Computed values

At the r2SCAN+rVV10 level, a La₄Pb(310) slab (No. 87) shows a workfunction of 3.03 eV.
According to r2SCAN meta-GGA, TiNb4NiSn2 (I4/mcm) has a cell volume per atom of 17.7 Å³/atom.
According to r2SCAN+rVV10, Pd3HgH (Pm-3m) has a cell volume per atom of 13.2 Å³/atom.
At the r2SCAN+U level, NaBiO₃ (No. 161) shows a magnetic moment of 0.00 μB/atom.
At the an estimate of Eu²⁺'s light (r2SCAN+U ΔSCF and a learned potential's force constants) level, fluorite-type BaBr2 (Fm-3m) shows an estimated Stokes shift of the Eu²⁺ emission of 0.10 eV and an estimated Eu(II) PL linewidth at T = 300 K of 118 meV.
According to vdW-DF3-opt2, SrIBr (No. 62) has a magnetic moment of 0.00 μB/atom.
According to r2SCAN+rVV10, K3SbSe4 (R3c) has a magnetic moment of 0.00 μB/atom.
According to DD-r2SCANH with spin-orbit coupling, Pb2O(SO4) (C2/m) has a theoretical VBM–CBM gap of 5.22 eV.
At the RPBE level, a LuFe₂Si₂(001) slab (No. 139) shows a non-dissociative NH₃ adsorption energy with the RPBE functional of -0.73 eV.
At the r2SCAN+rVV10 level, NbGeB (No. 63) shows a cell volume per atom of 12.5 Å³/atom.
According to DFT (PBE), a Ca₂Ir(101) slab (No. 140) has a workfunction of 2.97 eV.
At the r2SCAN meta-GGA level, Ti₄Ni₂Cu₂Hg₃ (No. 139) shows a ΔHf of -0.13 eV/atom.